DFT results

With r²SCAN+rVV10 with PBEsol's Born charges and ε∞, we obtain for the rutile modification of TiO2 ((001) film strained 25% of the way to the lattice of MoO2, space group I212121, the ideal rutile cell's axes a ≤ b, single domain at 0 K and fixed strain) (remark: this method missed its lab check; its symmetry isn't settled; undoped rutile TiO2 comes out much too soft) a minimum eigenvalue of the total (electronic + ionic) dielectric tensor of 184, an intermediate principal static dielectric constant of 190 and a static dielectric constant εs (largest principal component) of 346.

With DFT (PBEsol), we obtain for defective SrTiO3 (perovskite, 8 f.u. cell, 1 Sr vacancy + 1 O vacancy) (minimum-energy arrangement among those tried, cell and ions relaxed to zero stress, Cm, pseudocubic directions a ≤ b ≤ c, single-domain state, fixed cell, 0 K) (remark: the same calculation in r2SCAN+rVV10 missed its lab check; functionals disagree on whether it's polar; the cell is polar, so this may be a frozen ferroelectric's response; omits the quantum motion that keeps real SrTiO3 non-polar) a minimum eigenvalue of the total (electronic + ionic) dielectric tensor of 66.1, an intermediate principal static dielectric constant of 94.9 and a static dielectric constant εs (largest principal component) of 243.

With r²SCAN+rVV10 with PBEsol's Born charges and ε∞, we obtain for a (111) superlattice of perovskite SrTiO3 and SrSnO3 (3 and 1 cation planes in turn, stress-free, space group C2/m, pseudocubic axes a ≤ b ≤ c, single domain at 0 K and fixed strain) (remark: this method missed its lab check; omits the quantum motion that keeps real SrTiO3 non-polar) a minimum eigenvalue of the total (electronic + ionic) dielectric tensor of 57.9, an intermediate principal static dielectric constant of 113 and a static dielectric constant εs (largest principal component) of 160.

Calculations on anatase TiO2 ((112) film at +2% biaxial strain, space group C2/c, the ideal anatase cell's axes a ≤ b, single domain at 0 K and fixed strain) with DFT-LDA (remark: the same calculation in r2SCAN+rVV10 missed its lab check) yield a minimum eigenvalue of the total (electronic + ionic) dielectric tensor of 28.0, an intermediate principal static dielectric constant of 55.0 and a static dielectric constant εs (largest principal component) of 61.1.

Calculations on TiO2 in the rutile structure with Al on 2 of the Ti sites and 1 O site left vacant in 8 formula units (film orientation: (100), biaxial strain: +1%, configuration: lowest-energy found, space group: P1, axes: ideal rutile, single domain, T: 0 K, strain fixed) with DFT (PBEsol) (remark: the same calculation in r2SCAN+rVV10 missed its lab check; undoped rutile TiO2 comes out much too soft) yield a minimum eigenvalue of the total (electronic + ionic) dielectric tensor of 27.0, an intermediate principal static dielectric constant of 30.6 and a static dielectric constant εs (largest principal component) of 90.6.

With r²SCAN+rVV10 with PBEsol's Born charges and ε∞, we obtain for perovskite-type NaNbO3 (stress-free, space group Cc, pseudocubic axes a ≤ b ≤ c, single domain at 0 K and fixed strain) (remark: this method missed its lab check; functionals give different space groups; the cell is polar, so this may be a frozen ferroelectric's response) a minimum eigenvalue of the total (electronic + ionic) dielectric tensor of 34.1, an intermediate principal static dielectric constant of 45.1 and a static dielectric constant εs (largest principal component) of 46.6.

With r²SCAN+rVV10 with PBEsol's Born charges and ε∞, we obtain for anatase-type TiO2 containing 2 oxygen vacancies and 4 Ti-site Al for every 16 formula units (most stable of the configurations tested, unstressed P-1 structure, axes as in ideal anatase with a ≤ b, single-domain constant-strain values at 0 K) (remark: this method missed its lab check; a lower form of the anatase cell exists) a minimum eigenvalue of the total (electronic + ionic) dielectric tensor of 15.3, an intermediate principal static dielectric constant of 17.4 and a static dielectric constant εs (largest principal component) of 23.1.

Calculations on TiO2 in the rutile structure with Sc on 2 of the Ti sites and 1 O site left vacant in 8 formula units (most stable candidate in the search, +2% biaxially strained (110) layer with Cm symmetry, rutile prototype axes with b ≥ a, monodomain at 0 K with no strain relaxation) with DFT (PBEsol) (remark: the same calculation in r2SCAN+rVV10 missed its lab check; functionals disagree on whether it's polar; for one orientation of the dopants; the cell is polar, so this may be a frozen ferroelectric's response; undoped rutile TiO2 comes out much too soft) yield a minimum eigenvalue of the total (electronic + ionic) dielectric tensor of 23.8, an intermediate principal static dielectric constant of 60.5 and a static dielectric constant εs (largest principal component) of 230.

Calculations on the 4-formula-unit SrTiO3 perovskite supercell with 1 Zr substituted for Ti ((001) thin film at an equibiaxial strain of +1%, P1 phase, pseudocubic coordinates with a ≤ b, single-domain response at fixed strain and 0 K) with r²SCAN+rVV10 with PBEsol's Born charges and ε∞ (remark: this method missed its lab check; for one orientation of the dopants; the cell is polar, so this may be a frozen ferroelectric's response; omits the quantum motion that keeps real SrTiO3 non-polar) yield a minimum eigenvalue of the total (electronic + ionic) dielectric tensor of 51.9, an intermediate principal static dielectric constant of 58.6 and a static dielectric constant εs (largest principal component) of 74.2.

With r²SCAN+rVV10 with PBEsol's Born charges and ε∞, we obtain for Ruddlesden-Popper Ba3Zr2O7 ((001) film at +2% biaxial strain, space group Cmcm, the ideal Ruddlesden-Popper cell's axes a ≤ b, single domain at 0 K and fixed strain) (remark: not checked against measurements) a minimum eigenvalue of the total (electronic + ionic) dielectric tensor of 21.4, an intermediate principal static dielectric constant of 77.7 and a static dielectric constant εs (largest principal component) of 84.9.

With DFT-LDA, we obtain for perovskite-type CaZrO3 (single-domain P21/c phase at 0 K, (111) thin film with +2% in-plane biaxial strain, axes apc ≤ bpc ≤ cpc, strain held fixed) (remark: not checked against measurements) a minimum eigenvalue of the total (electronic + ionic) dielectric tensor of 28.6, an intermediate principal static dielectric constant of 30.0 and a static dielectric constant εs (largest principal component) of 66.1.

Calculations on perovskite-type LaScO3 (orthorhombic Pnma, pseudocubic axes a ≤ b ≤ c, single domain at 0 K, cell clamped at its zero-stress geometry) with DFT (PBEsol) yield a minimum eigenvalue of the total (electronic + ionic) dielectric tensor of 29.6, an intermediate principal static dielectric constant of 32.4 and a static dielectric constant εs (largest principal component) of 32.5.